DFT results

## Ru (0001), bare, reaction Hf(NMe2)4 → Hf(NMe2)3* + NMe2* (Hf(NMe2)4 = tetrakis(dimethylamido)hafnium) at a full inhibitor layer of hexafluoroacetylacetone (enol) (bound by Hhfac → C5HO2F6* + ½ H2; 2.5 per nm²), in-plane cell area 1.57 nm²
r²SCAN+rVV10 results
remark: an unconfirmed saddle; the inhibitors move aside, over an unknown barrier
reacting Hf-N distance at the transition state: 2.75 Å
reacting Hf-Ru distance at the transition state: 4.75 Å
reacting N-Ru distance at the transition state: 2.27 Å

## Cu (111), bare, reaction [C12H28NSi]* + HfCl4 → Cl* + [C12H28NSi]HfCl3* at a full inhibitor layer of (dimethylamino)dimethyl(octyl)silane (bound by SiMe2(nOct)(NMe2) → SiC12H28N* + ½ H2; 1.3 per nm²), in-plane cell area 1.48 nm²
r²SCAN+rVV10 results
reacting Hf-N distance at the transition state: 2.15 Å
reacting Hf-Cl distance at the transition state: 3.78 Å
reacting Cl-Cu distance at the transition state: 2.42 Å

## W (110), bare, reaction HfCp(NMe2)3 → Hf(C5H5)(NMe2)2* + NMe2* (HfCp(NMe2)3 = (cyclopentadienyl)tris(dimethylamido)hafnium) at a full inhibitor layer of ethanol (bound by EtOH → C2H5O* + ½ H2; 6.7 per nm²), less one molecule per cell,, in-plane cell area 1.48 nm²
r²SCAN+rVV10 results
remark: an unconfirmed saddle; the reference layer relaxed to a lower form
reacting Hf-N distance at the transition state: 3.25 Å
reacting N-W distance at the transition state: 2.22 Å

## amorphous Si<sub>3</sub>N<sub>4</sub> with 4.3×10¹⁴ cm⁻² NH<sub>2</sub> and 4.3×10¹⁴ cm⁻² NH, reaction N-H* + HfCl4 → N-HfCl3* + HCl at a full inhibitor layer of hexafluoroacetylacetone (enol) (bound by Hhfac + NH2* → C5HO2F6* + NH3; 1.7 per nm²), in-plane cell area 1.16 nm²
r²SCAN+rVV10 results
remark: one patch of a glass that a learned potential made; the slab has a lower form
reacting Hf-N distance at the transition state: 2.07 Å
reacting N-H distance at the transition state: 1.72 Å
reacting Hf-Cl distance at the transition state: 3.78 Å
reacting H-Cl distance at the transition state: 1.36 Å